When HfPdSi (hafnium palladium silicide) (#62) (r2SCAN structure, axes b < a < c) is calculated with HSE06 + Boltzmann transport with a constant mean free path (remark: not checked against measurements; its Fermi surface is small, so slight doping could change this greatly), the transverse orbital magnetoresistance Δρ/ρ (averaged over three axes, with field times mean free path at 100 T nm) is 6.8 %, the transverse orbital magnetoresistance Δρ/ρ (averaged over three axes, with field times mean free path at 1000 T nm) is 210 %, the longitudinal orbital magnetoresistance Δρ/ρ (averaged over three axes, with field times mean free path at 100 T nm) is 1.2 % and the longitudinal orbital magnetoresistance Δρ/ρ (averaged over three axes, with field times mean free path at 1000 T nm) is 15 %.
When B2 YAl (r2SCAN structure) is calculated with HSE06 + Boltzmann transport with a constant mean free path (remark: not checked against measurements), the transverse orbital magnetoresistance Δρ/ρ (averaged over three axes, with field times mean free path at 100 T nm) is 0.66 %, the transverse orbital magnetoresistance Δρ/ρ (averaged over three axes, with field times mean free path at 1000 T nm) is 39 %, the longitudinal orbital magnetoresistance Δρ/ρ (averaged over three axes, with field times mean free path at 100 T nm) is 0.073 % and the longitudinal orbital magnetoresistance Δρ/ρ (averaged over three axes, with field times mean free path at 1000 T nm) is 1.1 %.